Relaxed structures from a DFT study of interstitial H near the interface of SiO2 on relaxed Si0.5Ge0.5(001)

They can include metastable forms and reference structures, such as a clean host or a free molecule. Learned potentials proposed many of the starting structures, and made any amorphous part.

A periodic cell (Ge47H5O72Si89, charge -1), relaxed in r2SCAN:
213
Lattice="11.1006 0 0 0 11.1006 0 0.0499 0.6202 30.3851" pbc="T T T"
O 10.431 5.551 0.138
O 10.943 0.366 0.321
O 5.367 9.19 0.405
O 3.527 10.965 0.443
Ge 6.635 1.166 0.529
Ge 1.68 7.329 0.49
Si 4.691 4.788 0.703
Si 6.612 6.304 0.738
Si 0.955 1.474 0.791
Si 9.919 10.278 0.808
Si 9.516 4.452 0.911
Si 5.847 8.307 1.707
Si 2.702 0.327 1.82
Ge 5.619 2.936 1.92
Si 2.848 5.744 1.881
Ge 0.098 8.572 1.93
Si 8.226 0.165 2.049
Ge 10.972 3.038 2.102
Si 8.186 5.651 2.325
Ge 4.23 7.188 3.23
Ge 4.117 1.591 3.29
Si 1.45 4.384 3.306
Si 6.971 9.743 3.299
Si 1.526 9.902 3.3
Ge 9.723 7.178 3.352
Ge 9.594 1.574 3.457
Si 6.926 4.17 3.553
Ge 5.525 11.181 4.643
Ge 0.031 0.127 4.698
Si 2.777 2.994 4.707
Ge 0.027 5.718 4.718
Ge 5.503 5.681 4.741
Si 2.851 8.535 4.697
Si 8.361 8.526 4.766
Si 8.319 2.919 4.924
Ge 1.425 1.567 6.097
Si 4.103 4.336 6.141
Ge 1.455 7.127 6.093
Ge 6.986 7.081 6.109
Si 4.154 9.881 6.117
Si 9.72 9.885 6.131
Ge 6.924 1.457 6.154
Si 9.728 4.348 6.156
Ge 5.536 2.949 7.502
Ge 0.031 2.971 7.52
Si 2.756 5.695 7.516
Si 8.338 5.687 7.518
Ge 0.03 8.521 7.511
Ge 5.574 8.523 7.495
Si 2.784 11.242 7.491
Si 8.34 11.207 7.527
Ge 4.127 1.546 8.908
Ge 9.701 1.543 8.893
Si 1.419 4.332 8.916
Si 6.974 4.308 8.886
Ge 4.143 7.103 8.878
Ge 9.694 7.101 8.902
Si 1.437 9.885 8.903
Si 6.976 9.867 8.908
Si 2.784 2.974 10.288
Si 8.344 2.956 10.268
Ge 5.548 5.675 10.263
Ge 11.09 5.667 10.298
Si 2.793 8.508 10.281
Si 8.315 8.506 10.28
Ge 0.025 11.24 10.3
Ge 5.574 11.246 10.295
Si 9.677 9.864 11.639
Ge 1.442 1.581 11.702
Ge 6.997 1.581 11.694
Si 4.141 4.329 11.671
Si 9.677 4.297 11.683
Ge 1.43 7.07 11.67
Ge 6.949 7.091 11.669
Si 4.16 9.871 11.66
Si 8.293 5.655 13.034
Ge 11.061 8.475 12.998
Si 8.362 11.233 13.048
Si 2.842 11.255 13.041
Ge 5.589 3.04 13.071
Ge 11.112 2.989 13.106
Si 2.767 5.639 13.086
Ge 5.524 8.493 13.075
Si 1.385 9.873 14.282
Ge 4.252 1.568 14.442
Ge 9.687 6.994 14.409
Si 7.006 9.844 14.392
Ge 9.692 1.561 14.474
Si 6.927 4.439 14.529
Ge 4.077 7.075 14.481
Si 1.432 4.304 14.552
Si 2.611 8.501 15.738
Si 8.366 8.475 15.748
Si 8.295 2.997 15.804
Ge 0.08 11.213 15.786
Ge 5.716 11.223 15.824
Si 2.8 2.868 15.887
Ge 11.123 5.716 15.954
Ge 5.502 5.821 15.992
Si 10.179 9.396 16.947
Ge 3.739 10.247 16.856
Si 2.019 0.853 16.976
Si 0.804 7.723 17.085
Si 7.103 1.548 17.185
Si 4.211 4.215 17.249
Ge 9.776 4.142 17.314
Si 6.94 7.35 17.262
H 10.789 3.088 17.79
O 8.371 0.876 18.044
H 6.772 3.965 18.222
O 7.714 6.354 18.258
O 6.331 8.502 18.286
H 3.92 9.875 18.321
O 3.251 5.038 18.362
Si 5.671 2.825 18.46
O 9.795 9.809 18.503
O 1.873 0.763 18.632
O 4.361 1.653 18.696
O 0.989 7.6 18.735
Si 8.74 5.41 19.06
Si 8.908 10.978 19.189
Si 2.996 1.564 19.516
O 0.866 5.132 19.531
Si 2.36 4.548 19.625
O 2.245 2.973 19.713
O 9.808 6.486 19.694
Si 0.304 6.617 19.828
Si 6.526 9.097 19.782
O 7.597 10.301 19.866
O 5.949 2.912 20.113
O 9.843 0.661 20.283
O 8.037 4.677 20.329
O 5.09 9.632 20.341
O 7.017 7.947 20.84
Si 6.62 4.132 20.904
O 5.553 5.36 20.939
O 3.262 0.97 20.993
O 2.948 5.033 21.045
O 3.899 7.424 21.118
O 0.693 7.109 21.319
Si 4.182 5.898 21.571
Si 4.309 8.917 21.575
Si 10.441 11.421 21.755
O 10.018 9.884 21.997
O 0.945 11.498 21.997
O 3.003 9.727 22.051
Si 2.543 11.285 22.185
O 6.906 3.561 22.387
Si 6.826 7.963 22.45
O 5.421 8.735 22.771
O 9.729 1.258 22.861
Si 0.548 6.879 22.902
O 6.827 6.474 23.063
O 4.185 5.777 23.191
O 8.024 8.716 23.181
O 11.04 5.43 23.276
Si 9.564 9.097 23.316
O 10.598 7.907 23.547
O 3.077 0.683 23.637
O 1.959 7.072 23.657
Si 6.533 3.09 23.868
O 5.126 2.314 23.97
Si 9.239 1.962 24.225
O 9.761 3.463 24.206
O 7.631 2.003 24.349
Si 3.208 6.333 24.352
Si 10.099 4.984 24.51
Si 7.157 5.941 24.557
O 9.591 9.991 24.63
Si 4.003 1.439 24.725
O 8.763 5.875 24.68
O 6.546 4.451 24.775
O 2.74 5.085 25.255
O 3.968 7.406 25.288
O 3.061 2.484 25.515
O 9.808 1.248 25.567
O 6.557 7.011 25.631
O 4.66 11.537 25.838
O 10.891 5.095 25.91
Si 10.149 10.803 25.863
O 0.653 10.614 26.018
Si 3.136 3.902 26.264
Si 5.197 7.585 26.324
O 5.249 9.142 26.777
O 4.579 4.158 26.945
Si 4.487 10.539 27.113
O 9.46 10.228 27.216
O 2.899 10.289 27.328
Si 1.425 10.901 27.416
O 2.12 3.867 27.495
Si 10.604 5.035 27.487
O 1.344 1.38 27.686
O 4.954 6.684 27.651
O 9.098 5.549 27.817
O 10.783 3.514 28.064
Si 5.142 5.134 28.097
O 0.564 6.039 28.202
Si 1.158 2.858 28.279
O 6.69 4.699 28.26
O 5.01 11.159 28.538
Si 10.14 9.69 28.58
O 0.604 10.157 28.599
O 10.19 8.094 28.75
Si 7.965 5.391 28.956
Si 0.156 7.044 29.407
O 4.393 4.971 29.525
O 7.437 6.791 29.633
H 7.407 2.298 29.676
O 1.571 2.834 29.834
O 9.309 10.319 29.809
O 8.575 4.437 30.136
Si 5.045 11.268 30.178
H 2.76 8.948 30.353

A periodic cell (Ge47H5O72Si89, charge -1), relaxed in r2SCAN:
213
Lattice="11.1006 0 0 0 11.1006 0 0.0499 0.6202 30.3851" pbc="T T T"
O 10.443 5.536 0.1
O 10.95 0.374 0.321
O 5.37 9.196 0.408
O 3.529 10.973 0.443
Ge 6.64 1.17 0.526
Ge 1.679 7.33 0.473
Si 4.698 4.792 0.71
Si 6.618 6.313 0.737
Si 0.96 1.481 0.801
Si 9.926 10.287 0.81
Si 9.524 4.457 0.898
Si 5.854 8.315 1.712
Si 2.711 0.337 1.826
Ge 5.633 2.944 1.926
Si 2.854 5.756 1.879
Ge 0.109 8.58 1.924
Si 8.235 0.176 2.052
Ge 10.978 3.05 2.106
Si 8.203 5.663 2.317
Ge 4.239 7.198 3.233
Ge 4.129 1.602 3.295
Si 1.462 4.397 3.308
Si 6.982 9.754 3.303
Si 1.537 9.91 3.302
Ge 9.737 7.191 3.351
Ge 9.603 1.586 3.464
Si 6.947 4.183 3.553
Ge 5.54 0.095 4.648
Ge 0.047 0.141 4.703
Si 2.794 3.009 4.713
Ge 0.044 5.736 4.719
Ge 5.521 5.695 4.743
Si 2.866 8.55 4.704
Si 8.378 8.54 4.769
Si 8.337 2.938 4.933
Ge 1.443 1.583 6.103
Si 4.124 4.35 6.148
Ge 1.471 7.143 6.101
Ge 7.005 7.096 6.115
Si 4.171 9.898 6.123
Si 9.737 9.9 6.139
Ge 6.939 1.475 6.161
Si 9.751 4.37 6.161
Si 2.805 0.16 7.501
Ge 0.057 2.997 7.526
Ge 5.559 2.968 7.517
Si 2.779 5.713 7.523
Si 8.364 5.708 7.528
Ge 0.05 8.54 7.522
Ge 5.596 8.543 7.5
Si 8.359 11.228 7.533
Ge 4.149 1.566 8.924
Ge 9.72 1.574 8.889
Si 7.005 4.328 8.898
Si 1.449 4.354 8.932
Ge 4.169 7.123 8.884
Ge 9.716 7.122 8.919
Si 1.458 9.908 8.913
Si 6.998 9.886 8.918
Si 2.82 3.001 10.313
Si 8.378 2.98 10.287
Ge 5.58 5.7 10.27
Ge 11.116 5.686 10.315
Si 2.816 8.525 10.288
Si 8.339 8.535 10.297
Ge 0.044 11.281 10.294
Ge 5.601 11.267 10.309
Si 9.702 9.917 11.639
Ge 1.449 1.618 11.711
Ge 7.029 1.602 11.711
Si 9.71 4.317 11.714
Si 4.188 4.362 11.695
Ge 1.457 7.092 11.683
Ge 6.984 7.104 11.685
Si 4.183 9.888 11.668
Ge 11.076 8.516 12.976
Si 2.847 11.279 13.027
Ge 5.65 3.077 13.101
Si 2.783 5.644 13.102
Si 8.349 5.697 13.068
Ge 5.555 8.508 13.082
Si 8.398 11.273 13.081
Ge 0.058 3.033 13.156
Si 1.405 9.893 14.272
Ge 4.25 1.606 14.41
Ge 9.777 7.027 14.42
Si 7.04 9.854 14.403
Ge 9.735 1.601 14.528
Ge 4.091 7.095 14.474
Si 1.424 4.399 14.623
Si 7.012 4.455 14.588
Si 2.618 8.511 15.726
Si 8.402 8.471 15.749
Ge 0.094 11.202 15.8
Ge 5.669 11.225 15.76
Si 2.816 2.886 15.891
Si 8.363 3.01 15.927
Ge 5.527 5.838 15.977
Ge 10.995 5.667 16.057
Ge 3.746 10.24 16.84
Si 2.03 0.847 16.978
Si 0.833 7.692 17.026
Si 10.22 9.358 16.951
Si 7.094 1.454 17.109
Si 4.24 4.239 17.253
Si 6.985 7.309 17.253
O 8.262 0.601 17.93
H 11.032 3.228 17.853
Ge 9.561 3.615 17.958
O 7.694 6.202 18.206
O 6.373 8.43 18.311
H 3.974 9.888 18.303
Si 5.548 2.626 18.407
O 3.31 5.016 18.419
O 9.823 9.716 18.524
O 1.875 0.728 18.646
O 1.092 7.65 18.698
O 4.363 1.611 18.929
H 9.005 2.588 18.968
Si 8.806 5.507 19.148
Si 8.886 10.866 19.163
O 0.869 5.201 19.528
Si 2.894 1.557 19.59
Si 2.334 4.561 19.631
O 9.854 6.667 19.602
O 2.169 2.982 19.669
O 6.305 3.195 19.732
Si 0.356 6.715 19.786
Si 6.521 9.037 19.801
O 7.596 10.232 19.917
O 9.814 0.59 20.24
O 5.077 9.58 20.341
O 8.064 4.982 20.514
Si 6.662 4.266 20.87
O 5.468 5.353 20.918
O 6.999 7.893 20.867
O 3.137 1.02 21.084
O 2.898 4.978 21.085
O 3.82 7.401 21.117
O 0.69 7.153 21.314
Si 4.114 5.883 21.588
Si 4.276 8.882 21.572
Si 10.367 11.359 21.73
O 9.876 9.846 21.989
O 0.865 11.378 22.024
O 2.988 9.716 22.05
Si 2.463 11.241 22.241
O 6.767 3.465 22.265
Si 6.787 7.911 22.472
O 9.69 1.247 22.81
O 5.376 8.679 22.773
Si 0.511 6.885 22.889
O 6.782 6.408 23.047
O 10.983 5.437 23.247
O 4.147 5.779 23.205
O 7.963 8.646 23.256
Si 9.497 9.071 23.338
O 10.569 7.911 23.549
O 2.985 0.632 23.698
O 1.915 7.056 23.664
Si 6.467 3.032 23.782
O 5.064 2.252 23.912
O 9.693 3.457 24.141
Si 9.191 1.948 24.171
O 7.58 1.96 24.25
Si 3.161 6.324 24.366
Si 10.053 4.968 24.483
Si 7.108 5.886 24.545
O 9.554 9.99 24.632
Si 3.962 1.407 24.733
O 6.509 4.383 24.698
O 8.712 5.848 24.686
O 2.705 5.064 25.254
O 3.909 7.397 25.311
O 9.754 1.256 25.526
O 3.058 2.476 25.532
O 6.486 6.945 25.615
O 4.655 11.523 25.835
O 10.854 5.05 25.881
Si 10.115 10.819 25.855
O 0.621 10.647 26.006
Si 3.128 3.898 26.273
Si 5.154 7.565 26.329
O 5.228 9.127 26.766
O 4.574 4.173 26.936
Si 4.471 10.526 27.112
O 9.439 10.252 27.217
O 2.877 10.293 27.303
Si 1.405 10.914 27.403
O 2.122 3.871 27.511
Si 10.588 5.035 27.466
O 1.333 1.391 27.687
O 4.925 6.686 27.672
O 9.086 5.549 27.804
O 10.78 3.526 28.069
Si 5.131 5.135 28.107
O 0.548 6.064 28.147
Si 1.152 2.866 28.291
O 6.683 4.708 28.253
O 4.993 11.143 28.535
Si 10.126 9.703 28.576
O 0.59 10.164 28.583
O 10.176 8.105 28.741
Si 7.959 5.396 28.953
Si 0.154 7.051 29.376
O 4.392 4.957 29.536
O 7.436 6.797 29.626
H 7.411 2.301 29.671
O 1.572 2.84 29.841
O 9.307 10.332 29.812
O 8.57 4.443 30.132
Si 5.044 11.271 30.178
H 2.759 8.948 30.332

A periodic cell (Ge47H5O72Si89, charge -1), relaxed in r2SCAN:
213
Lattice="11.1006 0 0 0 11.1006 0 0.0499 0.6202 30.3851" pbc="T T T"
O 10.391 5.588 0.14
O 10.925 0.353 0.314
O 5.372 9.185 0.387
O 3.526 10.954 0.44
Ge 6.63 1.167 0.525
Ge 1.672 7.327 0.491
Si 4.689 4.788 0.693
Si 6.614 6.3 0.728
Si 0.948 1.456 0.769
Si 9.912 10.26 0.813
Si 9.514 4.457 0.914
Si 5.845 8.305 1.696
Si 2.694 0.322 1.812
Ge 5.609 2.937 1.916
Si 2.845 5.744 1.876
Ge 0.093 8.566 1.939
Si 8.219 0.163 2.042
Ge 10.981 3.038 2.08
Si 8.176 5.646 2.326
Ge 4.224 7.193 3.221
Ge 4.102 1.593 3.284
Si 1.444 4.386 3.299
Si 6.959 9.747 3.294
Si 1.519 9.905 3.302
Ge 9.59 1.581 3.441
Ge 9.709 7.177 3.353
Si 6.911 4.172 3.553
Ge 5.511 11.185 4.638
Ge 0.02 0.135 4.692
Si 2.766 2.999 4.704
Ge 0.015 5.717 4.713
Ge 5.49 5.689 4.737
Si 2.844 8.539 4.695
Si 8.348 8.531 4.763
Si 8.312 2.922 4.915
Ge 6.911 1.466 6.148
Ge 1.409 1.577 6.093
Si 4.087 4.346 6.135
Ge 1.44 7.134 6.085
Ge 6.969 7.09 6.107
Si 4.141 9.89 6.116
Si 9.705 9.895 6.126
Si 9.713 4.353 6.154
Si 2.767 0.153 7.488
Ge 0.014 2.978 7.521
Ge 5.52 2.963 7.495
Si 2.738 5.704 7.508
Si 8.322 5.696 7.514
Ge 0.016 8.53 7.503
Ge 5.558 8.532 7.496
Si 8.323 11.215 7.524
Ge 4.107 1.566 8.903
Ge 9.679 1.554 8.892
Si 1.401 4.347 8.913
Si 6.951 4.324 8.883
Ge 4.119 7.116 8.874
Ge 9.676 7.115 8.895
Si 1.417 9.898 8.896
Si 6.959 9.88 8.91
Si 2.765 2.994 10.29
Si 8.317 2.969 10.264
Ge 5.522 5.693 10.262
Ge 11.066 5.68 10.293
Si 2.773 8.527 10.278
Si 8.3 8.518 10.28
Ge 11.102 11.247 10.296
Ge 5.554 11.269 10.287
Si 9.654 9.879 11.646
Ge 1.413 1.594 11.692
Ge 6.969 1.602 11.697
Si 9.639 4.316 11.674
Si 4.119 4.351 11.68
Ge 1.402 7.093 11.662
Ge 6.929 7.107 11.665
Si 4.138 9.902 11.651
Si 8.247 5.656 13.039
Ge 11.034 8.487 13.005
Si 2.82 11.284 13.038
Ge 11.075 3.005 13.084
Ge 5.571 3.062 13.083
Si 2.742 5.677 13.081
Ge 5.513 8.532 13.058
Si 8.333 11.255 13.055
Si 1.365 9.897 14.276
Ge 9.64 7.003 14.401
Si 6.988 9.866 14.415
Ge 4.215 1.618 14.461
Ge 9.668 1.575 14.481
Si 1.405 4.308 14.515
Ge 4.078 7.12 14.452
Si 6.881 4.461 14.572
Si 2.601 8.518 15.72
Si 8.276 3.018 15.827
Si 8.345 8.473 15.764
Ge 0.048 11.21 15.783
Ge 5.669 11.252 15.822
Si 2.807 2.968 15.912
Ge 0.027 5.729 15.909
Ge 5.365 5.801 16.035
Si 1.977 0.938 16.927
Ge 3.681 10.293 16.862
Si 10.193 9.362 16.956
Si 3.235 5.066 17.051
Si 0.836 7.685 17.06
Si 7.131 1.502 17.197
Si 6.891 7.305 17.229
Ge 9.804 4.16 17.303
H 10.8 3.102 17.804
O 8.388 0.824 18.053
H 5.54 4.002 18.085
O 7.633 6.222 18.191
O 6.364 8.46 18.302
H 3.881 9.963 18.343
O 9.829 9.774 18.525
O 1.805 0.886 18.591
Si 5.672 2.63 18.612
O 4.206 1.927 18.742
O 3.311 4.832 18.722
O 1.036 7.552 18.717
Si 8.768 5.452 19.031
Si 8.938 10.937 19.206
Si 2.86 1.609 19.579
O 9.796 6.575 19.629
O 0.82 5.135 19.703
Si 0.296 6.659 19.844
Si 6.57 9.043 19.792
Si 2.277 4.485 19.906
O 7.625 10.263 19.888
O 6.303 2.749 20.113
O 2.071 2.913 20.082
O 9.873 0.636 20.291
O 8.048 4.726 20.301
O 5.133 9.562 20.363
O 7.074 7.882 20.837
O 3.302 0.805 20.904
Si 6.73 4.058 20.956
O 5.491 5.101 21.002
O 4.011 7.318 21.144
O 2.866 5.009 21.314
O 0.637 7.214 21.329
Si 4.376 8.828 21.599
Si 4.21 5.802 21.678
Si 10.488 11.401 21.758
O 9.999 9.889 22.028
O 1.002 11.405 21.971
O 3.069 9.633 22.088
Si 2.6 11.193 22.162
O 7.07 3.497 22.422
Si 6.893 7.885 22.448
O 5.499 8.67 22.788
O 9.845 1.288 22.862
Si 0.581 6.938 22.914
O 6.878 6.379 23.022
O 8.099 8.592 23.204
O 11.037 5.501 23.275
O 4.29 5.781 23.299
Si 9.595 9.103 23.362
O 3.147 0.669 23.579
O 2.031 7.065 23.602
O 10.716 8 23.643
O 5.229 2.248 23.939
Si 6.636 3.029 23.896
Si 9.345 1.971 24.235
O 9.805 3.493 24.197
O 7.736 1.954 24.393
Si 3.232 6.343 24.388
Si 10.126 5.017 24.517
Si 7.176 5.902 24.548
O 9.525 10.044 24.644
Si 4.058 1.423 24.687
O 8.78 5.889 24.704
O 6.61 4.397 24.787
O 2.717 5.102 25.269
O 3.94 7.433 25.343
O 3.127 2.51 25.432
O 9.954 1.274 25.566
O 6.532 6.986 25.579
O 4.667 11.527 25.828
O 10.921 5.119 25.914
Si 10.181 10.806 25.869
O 0.673 10.519 26.006
Si 3.158 3.899 26.239
Si 5.213 7.587 26.328
O 5.301 9.146 26.772
O 4.594 4.184 26.919
Si 4.509 10.528 27.108
O 9.481 10.268 27.229
O 2.926 10.243 27.313
Si 1.449 10.85 27.396
O 2.146 3.811 27.468
Si 10.62 5.01 27.489
O 1.365 1.339 27.615
O 5.001 6.693 27.662
O 9.113 5.521 27.816
O 10.797 3.472 28.016
Si 5.159 5.135 28.093
Si 1.168 2.807 28.236
O 0.58 5.987 28.238
O 6.702 4.681 28.257
O 5.011 11.165 28.53
Si 10.162 9.684 28.576
O 0.626 10.151 28.604
O 10.22 8.081 28.687
Si 7.976 5.374 28.956
Si 0.156 7.036 29.403
O 4.395 4.968 29.512
O 7.446 6.776 29.625
H 7.395 2.298 29.668
O 1.569 2.775 29.793
O 9.321 10.274 29.816
O 8.586 4.423 30.137
Si 5.044 11.267 30.174
H 2.751 8.945 30.35

A periodic cell (Ge47H5O72Si89, net moment 1 μB), relaxed in r2SCAN:
213
Lattice="11.1006 0 0 0 11.1006 0 0.0499 0.6202 30.3851" pbc="T T T"
O 10.464 5.53 0.131
O 10.962 0.373 0.325
O 5.377 9.193 0.414
O 3.542 10.972 0.443
Ge 6.652 1.166 0.526
Ge 1.697 7.331 0.486
Si 4.706 4.786 0.704
Si 6.625 6.307 0.736
Si 0.971 1.483 0.8
Si 9.939 10.286 0.815
Si 9.531 4.45 0.906
Si 5.862 8.309 1.712
Si 2.72 0.334 1.821
Ge 5.64 2.938 1.919
Si 2.863 5.747 1.88
Ge 0.119 8.577 1.929
Si 8.242 0.171 2.052
Ge 10.983 3.042 2.111
Si 8.206 5.658 2.319
Ge 4.245 7.19 3.23
Ge 4.136 1.598 3.291
Si 1.466 4.39 3.307
Ge 9.742 7.185 3.349
Si 6.989 9.749 3.302
Si 1.545 9.907 3.3
Ge 9.608 1.578 3.462
Si 6.948 4.177 3.548
Ge 5.542 11.189 4.643
Ge 0.05 0.133 4.696
Si 2.798 3.002 4.707
Ge 0.045 5.727 4.716
Ge 5.522 5.686 4.736
Si 2.87 8.542 4.696
Si 8.382 8.533 4.766
Si 8.338 2.929 4.924
Ge 1.443 1.573 6.092
Si 4.125 4.344 6.14
Ge 1.473 7.136 6.091
Ge 7.004 7.086 6.104
Si 4.173 9.889 6.115
Si 9.74 9.894 6.131
Ge 6.943 1.469 6.153
Si 9.748 4.357 6.153
Ge 0.052 2.979 7.514
Ge 5.559 2.962 7.505
Si 2.777 5.706 7.512
Si 8.358 5.695 7.514
Ge 0.052 8.533 7.511
Ge 5.595 8.531 7.489
Si 2.802 11.25 7.488
Si 8.359 11.218 7.524
Ge 4.149 1.554 8.9
Ge 9.72 1.556 8.887
Si 1.441 4.34 8.907
Si 6.997 4.324 8.891
Ge 4.164 7.117 8.874
Ge 9.712 7.111 8.893
Si 1.458 9.897 8.904
Si 6.996 9.876 8.901
Si 2.812 2.988 10.277
Si 8.367 2.966 10.27
Ge 5.572 5.7 10.266
Ge 11.111 5.677 10.283
Si 2.817 8.52 10.282
Si 8.336 8.518 10.27
Ge 0.043 11.256 10.295
Ge 5.59 11.25 10.287
Si 9.696 9.873 11.629
Ge 1.472 1.596 11.687
Ge 7.011 1.584 11.683
Si 4.167 4.344 11.661
Si 9.704 4.314 11.677
Ge 1.448 7.077 11.657
Ge 6.97 7.125 11.677
Si 4.184 9.881 11.666
Si 8.321 5.681 13.023
Ge 11.082 8.484 12.982
Si 8.371 11.233 13.034
Si 2.857 11.264 13.033
Ge 0.057 3.014 13.09
Ge 5.607 3.046 13.06
Si 2.792 5.653 13.071
Ge 5.548 8.526 13.109
Si 1.406 9.875 14.267
Ge 4.259 1.586 14.435
Ge 9.733 1.557 14.41
Ge 9.709 7.02 14.402
Si 7.034 9.884 14.444
Si 6.95 4.452 14.501
Ge 4.084 7.084 14.483
Si 1.467 4.333 14.552
Si 8.397 3.045 15.72
Si 2.634 8.523 15.743
Ge 0.075 11.208 15.744
Si 8.38 8.471 15.771
Si 2.806 2.862 15.893
Ge 0.075 5.77 15.938
Ge 5.719 11.299 15.87
Ge 5.524 5.819 15.976
Si 10.183 9.418 16.948
Ge 3.74 10.272 16.882
Si 1.974 0.843 16.969
Si 0.823 7.769 17.098
Si 4.222 4.224 17.246
Si 7.228 1.762 17.267
Ge 9.868 4.166 17.269
Si 6.955 7.316 17.273
H 10.87 3.103 17.745
H 7.298 3.231 17.962
O 8.409 0.987 18.118
O 7.656 6.2 18.211
O 6.377 8.448 18.328
H 3.904 9.871 18.342
O 3.288 5.025 18.384
Si 5.407 2.577 18.48
O 9.792 9.861 18.492
O 1.728 0.735 18.625
O 4.216 1.491 18.79
O 0.984 7.645 18.752
Si 8.779 5.382 19.028
Si 8.919 11.015 19.212
O 0.878 5.175 19.52
Si 2.799 1.509 19.566
Si 2.352 4.555 19.626
O 2.178 2.979 19.657
O 9.794 6.501 19.657
Si 0.294 6.651 19.83
Si 6.553 9.095 19.806
O 7.579 10.341 19.833
O 5.919 2.99 19.97
O 9.855 0.655 20.325
O 8.029 4.612 20.252
O 5.106 9.611 20.354
Si 6.607 4.138 20.868
O 5.555 5.368 20.918
O 7.083 7.981 20.88
O 3.085 0.973 21.046
O 2.963 4.979 21.05
O 3.881 7.401 21.079
O 0.65 7.12 21.33
Si 4.177 5.888 21.568
Si 4.306 8.881 21.571
Si 10.381 11.367 21.813
O 9.859 9.854 22.007
O 3.005 9.691 22.052
O 0.875 11.347 22.109
O 6.847 3.475 22.311
Si 2.478 11.214 22.259
Si 6.828 7.935 22.483
O 5.4 8.674 22.772
O 9.705 1.249 22.891
Si 0.513 6.874 22.917
O 6.84 6.419 23.027
O 4.185 5.79 23.183
O 10.983 5.431 23.27
O 7.976 8.663 23.313
Si 9.513 9.079 23.37
O 1.938 7.037 23.644
O 10.589 7.921 23.57
O 3.047 0.623 23.683
Si 6.495 3.045 23.823
O 5.087 2.271 23.923
Si 9.203 1.954 24.249
O 9.709 3.46 24.206
O 7.592 1.972 24.322
Si 3.19 6.315 24.352
Si 10.067 4.974 24.523
Si 7.13 5.907 24.541
O 9.592 10.018 24.644
Si 3.994 1.406 24.74
O 6.518 4.412 24.71
O 8.731 5.861 24.71
O 2.744 5.046 25.229
O 3.922 7.395 25.299
O 3.067 2.46 25.531
O 9.764 1.261 25.601
O 6.5 6.973 25.595
O 4.684 11.523 25.841
O 10.887 5.081 25.904
Si 10.138 10.82 25.891
O 0.644 10.65 26.029
Si 3.144 3.886 26.267
Si 5.165 7.567 26.321
O 5.238 9.124 26.769
O 4.589 4.153 26.938
Si 4.492 10.527 27.119
O 9.457 10.221 27.233
O 2.9 10.297 27.318
Si 1.427 10.912 27.427
O 2.131 3.871 27.498
Si 10.612 5.04 27.488
O 1.354 1.387 27.715
O 4.942 6.674 27.653
O 9.107 5.555 27.817
O 10.795 3.525 28.075
Si 5.147 5.126 28.098
O 6.701 4.704 28.249
O 0.575 6.056 28.181
Si 1.169 2.869 28.296
O 5.019 11.143 28.54
Si 10.146 9.688 28.595
O 0.61 10.154 28.602
O 10.193 8.093 28.77
Si 7.972 5.394 28.955
Si 0.173 7.043 29.403
O 4.407 4.957 29.53
O 7.444 6.794 29.629
H 7.425 2.3 29.675
O 1.585 2.856 29.849
O 9.32 10.325 29.823
O 8.582 4.442 30.136
Si 5.058 11.268 30.179
H 2.777 8.951 30.352
